Calculated properties

Calculations on SrHF (space group F4̄3m, No. 216) with DFT (PBEsol) yield a static k value of 8.1.

With PBE+D3(BJ), we obtain for ordered W₀.₅Mo₀.₅Se₂ (space group P6̄m2, No. 187) (biaxially strained by +1.2% in the (0001) plane) (remark: doubtful) a static k value of 14.1.

With DFT (PBE), we obtain for polar orthorhombic ZrO₂ (+1.6% uniaxial strain parallel to [001]) a static k value of 29.9. In experiments on ZrO2 (phase not stated), the static permittivity is 25 (gate dielectric).

Calculations on rock-salt CsCl with DFT-LDA yield a static k value of 5.4. Measurements on CsCl (phase not stated) find a static permittivity of 7.2 (single crystal, low frequency).